r2SCAN ΔSCF on HSE06 geometries predicts that an O atom (bonded to 1 Al at 1.79 Å, 2 Zn at 1.93 to 1.97 Å and 1 Mg at 2.17 Å; bonded to the added Mg; 0.5 Å into the amorphous InGaZn4O7 from the interface) at Mg on Zn's site with added H (charge +1; 2.2 Å into the amorphous InGaZn4O7 from the interface) in a stack of amorphous Al$_{2}$O$_{3}$/amorphous InGaZn$_{4}$O$_{7}$ heterostructure (remark: atoms' shifts narrowly missed their lab check; one small model of the interface) has a defect-induced shift in the O 1s binding energy of the same atom of 0.46 eV.
r²SCAN predicts that a Zn atom (bonded to 4 O; 3.28 Å from the defect) at interstitial H (charge -1; as H on metal; nearest metals Zn at 1.6 Å, Zn at 1.7 Å, Ga at 2.5 Å, Zn at 2.5 Å and Ga at 3.0 Å) in a-InGaZnO (In:Ga:Zn = 2:1:3) (remark: not checked against measurements; a learned potential made the glass; usually not the lowest form at this charge; without the cell's charged background, about 0.2 eV higher per unit of positive charge; with the core hole its sign may differ) has a Zn 1s binding energy shift in the initial-state approximation, relative to the Zn mean in the pristine film of 0.66 eV and a ΔE$_{B}$(Zn 1s, initial state) with respect to the same site in the defect-free cell of 0.16 eV.
rev-vdW-DF2 predicts that C2H6 adsorbed on Rh(100) has a zero-point energy change on adsorption (ΔZPE) of -0.02 eV, a net charge of the adsorbed species by Bader analysis of 0.00 e, a ΔΦ$_{ads}$ at an area of 1.16 nm² per adsorbate of -0.35 eV and a largest harmonic frequency of the adsorbed species of 3017 cm-1.
harmonic transition-state theory on RPBE//rev-vdW-DF2 gives the reaction IrCp(CO)2* → IrCp(CO)* + CO* on Ir(111) precovered with 7.4 O per nm² (lateral cell area: 1.61 nm²) (remark: may be too fast, as any rise to the separated fragments isn't counted) a log10 of the rate constant of the forward reaction in s⁻¹ at 200 °C of 11.8, a log10 of the rate constant of the forward reaction in s⁻¹ at 300 °C of 11.9, a log10 of the rate constant of the forward reaction in s⁻¹ at 400 °C of 12.0 and a log10(s$_{r}$) at 300 °C, with s$_{r}$ the reactive sticking coefficient without blocking by the layer of -5.2.
HSE06 on r2SCAN geometries predicts that the F-43m phase of GaP with C-for-P substitution at 6.25% of the P positions (doping level 1.5×10²¹ cm⁻³) (regularly spaced neutral dopants, constrained to the pristine r2SCAN cell, no SO coupling) (remark: not checked against measurements) has a relative band velocity at E$_{F}$ (doped/undoped, with the dopant-array band-folding correction) of 0.98, a band-unfolding weight on the Fermi surface of 98 %, a C-projected weight of the band at E$_{F}$ of 3.6 % and a projected weight of the undoped band on the atom to be replaced, at the Fermi surface of 4.5 %.
ωB97X-D3(BJ) gives the reactant complex (RC) of the protolysis Al(CH$_{3}$)$_{3}$(g) + CH$_{3}$SH(g) → Al(CH$_{3}$S)(CH$_{3}$)$_{2}$(g) + CH$_{4}$(g) (spin-zero state) an Al-C bond length (bond that breaks during the reaction) of 1.98 Å, a MBO of the Al–C bond that breaks in the reaction of 1.04, a H-S bond length (bond that breaks during the reaction) of 1.34 Å, a MBO of the H–S bond that breaks in the reaction of 0.95, an Al–S separation for the bond created by the reaction of 2.51 Å and a Mayer bond order of the new Al–S bond made by the reaction of 0.41.
PBEsol ΔSCF on r2SCAN+rVV10 geometries predicts that an N atom (in a molecule with no bond to the surface; bonded to C and N; accepting 2 H bonds from O) of intact adsorbed 1,2,4-triazole on hydroxylated α-Al2O3(0001), with 15.3 bridging OH per nm² (coverage 0.73 per nm²) (remark: not checked against measurements) has a core-level N 1s binding-energy shift (relative to N bonded to C and N in gaseous triazole) of -1.40 eV.
LAK with a full core hole on r2SCAN geometries predicts that the mean spectrum of 8 random O atoms in amorphous In-Ga-Zn oxide (In:Ga:Zn = 2:3:1) (defect-free, quenched sample 8, 1 eV broadening, energy scale calibrated to ZnO's measured peak) (remark: such values missed their lab check; a learned potential made the glass) has an onset energy of the oxygen K-edge NEXAFS spectrum at the 0.25 Mb level of 532.33 eV, an O K-edge absorption centroid position in the 528–548 eV window of 538.61 eV and an oxygen K-shell absorption peak energy E$_{p}$ (only peak) of 534.6 eV.
RPBE//rev-vdW-DF2 gives the reaction CoCp(CO)2* → CoCp(CO)* + CO* on Co/Si-terminated CoSi(100) precovered with 5.1 CH3 per nm² (lateral cell area: 1.56 nm²) an E$_{TS}$ − E(gas-phase reactant) of 1.42 eV and a ΔΔE_TS (covered − clean, each vs. gas phase) of 1.68 eV.
HSE06 ΔSCF on r2SCAN geometries predicts that a gallium-on-antimony antisite defect (Ga$_{\mathrm{Sb}}$) in zinc-blende gallium(III) antimonide (charge -2, atom: Sb with 4 Ga at 2.64 to 2.69 Å, 4.3 Å from the defect) (remark: such values missed their lab check, which had only other elements; one k-point can split like atoms by about 0.3 eV) has an E$_{B}$(Sb 3d) − E$_{B}$(Sb 3d, perfect crystal) of -0.46 eV.
r2SCAN + transition-state theory with a kT/h prefactor predicts that an N(Si)2(Ga) dangling-bond defect near the interfaces of Si$_{3}$N$_{4}$ with the polar faces of Al$_{0.25}$Ga$_{0.75}$N (1.5 Å into the amorphous Si3N4 from interface 1, the metal face, (0001), of Al0.25Ga0.75N against Si3N4, total charge 0, reaction: N-H → bare N + H on a nearby anion) (remark: one path at one site in one model; not checked against measurements) has a log10 of the zero-point-energy-corrected forward reaction frequency in Hz (s⁻¹) at 125 °C of 10.3 and a log10 of the zero-point-energy-corrected forward reaction frequency in Hz (s⁻¹) at 400 °C of 11.6.
r²SCAN predicts that a single F-for-O substitution in amorphous-phase In$_{2}$O$_{3}$ (O site, host d(O–In) = 2.12, 2.12, 2.18, 2.25 Å, E$_{F}$ = E$_{CBM}$, μ = ½E(F$_{2}$) and ½E(O$_{2}$)) (remark: a learned potential made the glass; not checked against measurements; one site in one model) has an E$_{f}$ (q = +1) of -1.93 eV.